DFT results

| Formula | Symmetry | Case | Theory | Remark | Energy of substitution [eV] |
|---|---|---|---|---|---|
| Mg3Pt3Zn2 | P63/mcm | Al substituting for Zn, 1 in 8 | GAM | doubtful | -0.45 |
| GeSiSn<sub>2</sub> | Pm | Al dopant on a Sn site (site 4 of 6), site fraction 1/12 | vdW-DF3-opt1 | doubtful: it includes the strain energy of another functional's geometry | 0.04 |
| InRu<sub>3</sub>Sc<sub>4</sub> | P4/mmm | Zr dopant on a Sc site, site fraction 1/16 | HSE06 | - | -0.14 |
| beta-Al<sub>2</sub>O<sub>5</sub>Ti | Cmcm | Ni dopant on an Al site, site fraction 1/12 | HSE06 | - | 5.82 |
| Al<sub>2</sub>FeMgRh<sub>4</sub> | P4/mmm | Ga dopant on an Al site (site 1 of 2), site fraction 1/8 | r2SCAN | - | 0.72 |
| Zr3PtPd2Zn3 | P31m | In substituting for Pd, 1 in 6 | PBEsol | - | 1.20 |
| KAuC2 | P4/mmm | Hg substituting for Au, 1 in 8 | r2SCAN+SOC | doubtful | 1.28 |
| Cd<sub>4</sub>Mg<sub>2</sub>S<sub>3</sub>Se<sub>3</sub> | P2/m | As dopant on a Se site (next to 2 Cd and 4 Mg), site fraction 1/6 | PBEsol+D3(BJ) | doubtful: it includes the strain energy of another functional's geometry | 2.23 |
| Cr<sub>3</sub>Cu<sub>2</sub>S<sub>8</sub>Sb | R-3m | Ag dopant on a Cu site, site fraction 1/4 | r2SCAN | - | 0.62 |
| Cd3SeTe2 | P-4m2 | Sb substituting for Te (site 2 of 3), 1 in 8 | r2SCAN | - | 1.74 |
| HP2-SiS2 | P21/c | Te substituting for Si (site 2 of 3), 1 in 12 | BLYP+D3 | doubtful: it includes the strain energy of another functional's geometry | 3.64 |
| AgLaPt<sub>4</sub> | F-43m | Ni dopant on a Pt site, site fraction 1/16 | PBEsol | - | 0.58 |
| Ca5ZnO6 | C2/m | In substituting for Ca (site 3 of 3), 1 in 20 | MACE-MPA-0 (machine-learned potential) | - | 3.18 |
| α-Sn | Fd-3m | substitutional Mo impurity, site fraction 1/32 | PET-OMat-S (machine-learned potential) | - | 3.25 |
| CdMg<sub>2</sub>O<sub>4</sub>Zn | P-4m2 | Ga dopant on a Zn site, site fraction 1/8 | HSE06 | doubtful: it includes the strain energy of another functional's geometry | -0.37 |
| Au<sub>2</sub>Nb | P6/mmm | Ag dopant on a Nb site, site fraction 1/9 | HSE06 | doubtful | 1.28 |
| Ge<sub>2</sub>Se<sub>8</sub>SiSn | P2 | Ga dopant on a Ge site (site 2 of 2), site fraction 1/8 | PBEsol | - | 0.11 |
| GaPd<sub>9</sub>Zr<sub>2</sub> | P4/mmm | Ta dopant on a Zr site, site fraction 1/4 | vdW-DF2 | - | 1.53 |
| Ag<sub>2</sub>HgSSe<sub>3</sub>Sn | Cm | Au dopant on a Hg site, site fraction 1/4 | rev-vdW-DF2 | doubtful: it includes the strain energy of another functional's geometry | 0.83 |
| Ge<sub>3</sub>OZr<sub>5</sub> | P-31m | Pb dopant on a Zr site (8-fold site), site fraction 1/30 | LDA | doubtful: it includes the strain energy of another functional's geometry | 3.67 |
| HgPb<sub>3</sub>Sn<sub>2</sub>Te<sub>6</sub> | Pm | Sb dopant on a Te site (next to 5 Pb and 1 Sn), site fraction 1/12 | MACE-MPA-0 (machine-learned potential) | - | 1.03 |
| Mo<sub>2</sub>Ta<sub>3</sub> | I4/mmm | vanadium dopant on a Mo site, site fraction 1/10 | OFR2 | doubtful: it includes the strain energy of another functional's geometry | 0.49 |
| HfTi2B4 | Immm | Nb substituting for Ti, 1 in 10 | PBEsol | - | -0.01 |
| Ag<sub>3</sub>PSe<sub>4</sub> | Pmn2<sub>1</sub> | Cr dopant on an Ag site (site 2 of 2), site fraction 1/12 | MACE-MPA-0 (machine-learned potential) | - | 0.26 |